Within PBEsol, NiO2F (space group C2221, No. 20) is found to have a formation energy per atom of -0.76 eV/atom.

Within r²SCAN, NiAlCu2 (space group I-4m2, No. 119) is found to have a bulk resistivity at room temperature of 5.7 μΩ-cm.

Within r2SCAN+D3(BJ), In3GaSe3S (space group R3m, No. 160) (at 3 GPa) (remark: without LO-TO splitting) is found to have a highest optical phonon frequency at Γ of 293 1/cm.

Within PBEsol, HfTiGe2O8 (space group Cm, No. 8) is found to have a formation energy per atom of -2.47 eV/atom.

Ga4Te3Se (space group Pm) (+4.5% shear strain between [100] and [010]) was studied in PET-OMat-S+D3(BJ) (machine-learned potential), where its lowest zone-center optical phonon frequency (negative if imaginary) equals 43.76 1/cm.

Within PBEsol, YNbN2 (space group P63/mmc, No. 194) (+3% biaxial strain in the (0001) plane) is found to have an energy relative to the unstrained structure of 33.44 meV atom⁻¹ and an average in-plane stress (σ_xx + σ_yy)/2 (tensile > 0) of 14.39 GPa.

Within PET-OMat-S (machine-learned potential), MoNi3Zn2 (space group P4/mmm) is found to have a cell volume per atom of 12.4 Å3/atom.

Within MACE-MPA-0+D3(BJ) (machine-learned potential), CdZn5S4Se2 (space group P3m1, No. 156) is found to have a c44 of 19.83 GPa, a Poisson's ratio from the Hill-averaged bulk and shear moduli of 0.339, a longitudinal sound speed in the polycrystalline material of 4.644 km/s, a speed of sound (shear waves, polycrystal) of 2.292 km/s and a Debye temperature from elastic constants of 276.1 K.

Within PBEsol, Ga4P3As (space group P3m1, No. 156) (remark: without LO-TO splitting) is found to have a highest optical phonon frequency at Γ of 374 1/cm.

CrCu3As2 (space group P-4m2) was studied in PET-OMat-S (machine-learned potential), where its cell volume per atom equals 14.5 Å3/atom.

Mg4ZnS5 (space group R3m, No. 160) was studied in r²SCAN, where its lowest zone-center optical phonon frequency (negative if imaginary) equals 47.39 1/cm, its mean clamped-ion dielectric constant equals 4.068, its orientationally averaged refractive index in the long-wavelength limit equals 2.017 and its signed birefringence (n_ε − n_ω) equals -0.024.

Within r2SCANh+SOC, Hg3Zn4Se7 (space group I-4m2) is found to have a theoretical VBM–CBM gap of 0.94 eV.